Compound & Space group & Method & Wavelength at the reflectance minimum [nm] & Reflectivity at the dip wavelength [%] \\
\hline
AuMg$_5$Rh$_2$ & Pbam & DFT (r2SCAN) & 480 & 51 \\
ScTe$_4$Zr$_2$ & C2/m & r²SCAN+rVV10 & 680 & 29 \\
CuNi$_2$Zn$_6$ & P$\bar{3}$m1 & DFT (r2SCAN) & 570 & 38 \\
SrAuAs2 & Cmcm & DFT (r2SCAN) & 500 & 35 \\